Calculated properties

Within r2SCAN meta-GGA, Al₂AsBiO₆ (space group R3, No. 146) is found to have a cell volume per atom of 13.6 Å3/atom.
Sc3Pt5 (space group P63/mmc) was studied in DFT (PBE), where its cell volume per atom equals 17.1 Å3/atom.